{"formula": "CdO6Pb2Se", "sg": "#225", "xc": "vdW-DF-cx", "ΔHf [eV per atom]": -0.84}
{"formula": "CdCrIO6", "sg": "#163", "xc": "r²SCAN", "ΔHf [eV per atom]": -1.27}
{"formula": "LaPdAs", "sg": "P-6m2", "xc": "HSE06", "ΔHf [eV per atom]": -1.50}
{"formula": "Cd2InSc3", "sg": "#123", "xc": "PET-OMat-S (machine-learned potential)", "ΔHf [eV per atom]": -0.35}
{"formula": "La2O6PbTi", "sg": "#146", "xc": "PBEsol", "ΔHf [eV per atom]": -2.91}
{"formula": "Sr5Ga5Si", "sg": "P-6m2", "xc": "r²SCAN", "ΔHf [eV per atom]": -0.47}
{"formula": "CaCrF4O", "sg": "#43", "xc": "PBE+U", "ΔHf [eV per atom]": -3.15}
{"formula": "Sb2SSe2", "sg": "R3m", "xc": "rVV10", "ΔHf [eV per atom]": -0.28}
{"formula": "Ti3Mo5", "sg": "P4/mmm", "xc": "PBEsol", "ΔHf [eV per atom]": -0.13}
{"formula": "CdSe3Sn2", "sg": "#71", "xc": "LDA", "remark": "doubtful: it includes the strain energy of another functional's geometry", "ΔHf [eV per atom]": -0.41}
{"formula": "Li9NO3", "sg": "Pm-3m", "xc": "PBEsol", "ΔHf [eV per atom]": -1.31}
{"formula": "In2CoNiBi2", "sg": "R3m", "xc": "PBEsol", "ΔHf [eV per atom]": 0.02}
{"formula": "Li3Pd2PtSc3Si3", "sg": "#44", "xc": "AM05", "remark": "doubtful: it includes the strain energy of another functional's geometry", "ΔHf [eV per atom]": -0.84}
{"formula": "Cl10H6Si4Sn4", "sg": "#2", "xc": "r2SCAN+D3(BJ)", "ΔHf [eV per atom]": -0.62}
{"formula": "ordered Ga0.5Al0.5Se", "sg": "#140", "xc": "PBEsol", "ΔHf [eV per atom]": -0.58}
{"formula": "TlSnSbBr6", "sg": "P312", "xc": "PBEsol", "ΔHf [eV per atom]": -0.84}
{"formula": "Ag2Co3Ta2", "sg": "#160", "xc": "MACE-MPA-0 (machine-learned potential)", "ΔHf [eV per atom]": 0.33}
{"formula": "Al5As2Bi2N", "sg": "#160", "xc": "N12", "ΔHf [eV per atom]": 0.13}
{"formula": "CLu2N2O2", "sg": "#194", "xc": "MACE-MPA-0 (machine-learned potential)", "ΔHf [eV per atom]": -2.40}
{"formula": "MgNiGa", "sg": "I4mm", "xc": "MS0", "ΔHf [eV per atom]": -0.29}
{"formula": "CoMgSn2", "sg": "#63", "xc": "PET-OMat-S (machine-learned potential)", "ΔHf [eV per atom]": -0.10}
{"formula": "Ag3I2ClBr6", "sg": "C2/m", "xc": "revTPSS", "remark": "doubtful: it includes the strain energy of another functional's geometry", "ΔHf [eV per atom]": -0.19}
{"formula": "C2CuNa", "sg": "#123", "xc": "PBEsol", "ΔHf [eV per atom]": 0.43}
{"formula": "CHf2Sb", "sg": "#194", "xc": "vdW-DF-cx", "ΔHf [eV per atom]": -0.84}
{"formula": "CaGeTe2", "sg": "Imma", "xc": "PBEsol", "ΔHf [eV per atom]": -0.81}
{"formula": "HfCo2P2", "sg": "P-3m1", "xc": "r²SCAN", "ΔHf [eV per atom]": -0.89}
{"formula": "NdZnAl", "sg": "P-62m", "xc": "PBEsol", "ΔHf [eV per atom]": -0.37}
{"formula": "NiRuW2", "sg": "#123", "xc": "SCAN", "ΔHf [eV per atom]": 0.01}
{"formula": "CsNa2P", "sg": "R3m", "xc": "RPA@r2SCAN", "ΔHf [eV per atom]": -0.39}
{"formula": "AgIr6Ni", "sg": "#123", "xc": "r2SCAN-L", "ΔHf [eV per atom]": 0.26}
{"formula": "As6Ga2InSb3", "sg": "#156", "xc": "PET-OMat-S (machine-learned potential)", "ΔHf [eV per atom]": -0.01}
{"formula": "AuCu2In", "sg": "#123", "xc": "r²SCAN", "ΔHf [eV per atom]": -0.07}